SevenNet-l3i5 (machine-learned potential) predicts that GeSiO4 (space group Cmmm) (-1.2% uniaxial strain along [100]) has a strain energy of 1.869 meV atom⁻¹ and a uniaxial stress (tension positive) of -5.756 GPa.
MACE-MPA-0+D3(BJ) (machine-learned potential) gives TiZrHf2O8 (space group P-42m) (+1.6% strain along [100], no Poisson relaxation) a strain energy of 3.347 meV atom⁻¹ and a uniaxial stress (tension positive) of 5.927 GPa.
PET-MAD-S 1.6+D3(BJ) (machine-learned potential) predicts that Sc2AlN3 (space group C2/m) (-3% uniaxial strain along [100]) has a strain energy of 13.80 meV atom⁻¹ and a uniaxial stress (tension positive) of -14.46 GPa.
CHGNet 0.3.0 (machine-learned potential) predicts that Heusler TiFe2Sn (space group Fm-3m) (-1% biaxial strain in the (001) plane) has a strain energy of 0.943 meV atom⁻¹ and a direction-averaged in-plane stress σ_ip (positive for tension) of -0.897 GPa.
PBEsol gives a 2D sheet of MoWTe4 (uniaxially strained in-plane by +0.75%, normal to a shortest lattice vector) a strain energy of 0.557 meV atom⁻¹ and a σ_2D (uniaxial, tensile positive) of 0.668 N/m.
rigid-ion Morse (force field) predicts that MgZnO2 (space group Cm) (-1% biaxial strain in the (100) plane) has a strain energy of 1.278 meV atom⁻¹ and a direction-averaged in-plane stress σ_ip (positive for tension) of -1.705 GPa.
PET-OMat-S (machine-learned potential) predicts that Co4GeSi3 (space group R3) (+1.12% [11-20]/[0001] shear strain) has a strain energy of 0.434 meV atom⁻¹ and a shear component of the stress tensor of 1.107 GPa.
PET-OMAD-S (machine-learned potential) predicts that FeInNP (space group Pmm2) (biaxially strained by +3% in the (001) plane) has a strain energy of 17.08 meV atom⁻¹ and a direction-averaged in-plane stress σ_ip (positive for tension) of 5.881 GPa.
PBE gives SnSiO4 (space group P21) (biaxially strained by +0.8% in the (100) plane) a strain energy of 0.196 meV atom⁻¹ and a direction-averaged in-plane stress σ_ip (positive for tension) of 0.334 GPa.
MACE-MPA-0 (machine-learned potential) gives Ga2ZrSc (space group Pmmm) (biaxially strained by +1% in the (001) plane) a strain energy of 2.000 meV atom⁻¹ and a direction-averaged in-plane stress σ_ip (positive for tension) of 1.708 GPa.
rev-vdW-DF2 predicts that In2TeSe (space group Cm) (+2.25% [001]/[010] shear strain) has a strain energy of 0.977 meV atom⁻¹ and a shear component of the stress tensor of 0.420 GPa.
PBE predicts that NbTaLi2O6 (space group R-3) (uniaxial [1-100] strain of +1.6%) has a strain energy of 1.684 meV atom⁻¹ and a uniaxial stress (tension positive) of 3.381 GPa.
SevenNet-0 (machine-learned potential) gives MoWN2 (space group Pmm2) (biaxially strained by +1% in the (010) plane) a strain energy of 3.542 meV atom⁻¹ and a direction-averaged in-plane stress σ_ip (positive for tension) of 5.360 GPa.
LDA predicts that GeSi2N4 (space group Pm) (biaxially strained by -1.2% in the (100) plane) has a strain energy of 4.393 meV atom⁻¹ and a direction-averaged in-plane stress σ_ip (positive for tension) of -5.277 GPa.
RPBE predicts that Ruddlesden-Popper Mo2Sr3O7 (space group I4/mmm) (biaxially strained by -2% in the (001) plane) (remark: doubtful) has a strain energy of 10.66 meV atom⁻¹.
PBE gives Al8Cu3Ir (space group C222) (biaxially strained by +1% in the (001) plane) (remark: doubtful) a strain energy of 1.765 meV atom⁻¹.
PET-OMAD-S (machine-learned potential) gives TiSi2TaC4 (space group P3m1) (biaxially strained by -1.6% in the (11-20) plane) a strain energy of 7.133 meV atom⁻¹ and a direction-averaged in-plane stress σ_ip (positive for tension) of -6.026 GPa.
PET-OMAD-S+D3(BJ) (machine-learned potential) gives ZrHfSe4 (space group P-3m1) (+2.4% [1-100]/[11-20] shear strain) a strain energy of 1.644 meV atom⁻¹ and a shear component of the stress tensor of 1.002 GPa.
PBE gives Al3CuPt (space group P3m1) (biaxially strained by +2% in the (0001) plane) (remark: doubtful) a strain energy of 9.762 meV atom⁻¹.
PBEsol gives α-WO3 (space group P4/nmm) (uniaxial [110] strain of +2%) a strain energy of 8.511 meV atom⁻¹ and a uniaxial stress (tension positive) of 9.970 GPa.
MACE-MPA-0 (machine-learned potential) predicts that ZrW2TiSi4 (space group Pm) (-0.75% biaxial strain in the (001) plane) (remark: doubtful: it relaxed to a cell whose proportions differ from the given one's by over 8%) has a strain energy of 0.951 meV atom⁻¹ and a direction-averaged in-plane stress σ_ip (positive for tension) of -1.332 GPa.
PET-MAD-S 1.6 (machine-learned potential) gives Zn5MgO6 (space group P3m1) (uniaxial [1-100] strain of +1%) a strain energy of 0.394 meV atom⁻¹ and a uniaxial stress (tension positive) of 1.151 GPa.
PET-OMat-S (machine-learned potential) gives CoMnGe (space group P63/mmc) ((0001) in-plane biaxial strain of +2%, no out-of-plane cell relaxation) a strain energy of 11.87 meV atom⁻¹ and a direction-averaged in-plane stress σ_ip (positive for tension) of 7.291 GPa.
PBE predicts that Th2S3-type Ti2O3 (biaxially strained by +2% in the (001) plane) has a strain energy of 9.907 meV atom⁻¹ and a direction-averaged in-plane stress σ_ip (positive for tension) of 8.658 GPa.